{"compound": "YAlO3 (yttrium monoaluminate)", "space_group": "Pnma", "method": "r2SCAN, for its lowest face", "surface energy [J/m^2]": 1.66, "ionization potential of the surface [eV]": 6.65}
{"compound": "Ca2Al3Ge (calcium aluminum germanide)", "space_group": "R-3m", "method": "r2SCAN, for its lowest face", "surface energy [J/m^2]": 0.82, "work function [eV]": 2.89}
{"compound": "dolomite-type barium titanium borate", "method": "r2SCAN, for its lowest face", "surface energy [J/m^2]": 0.64, "ionization potential of the surface [eV]": 6.17}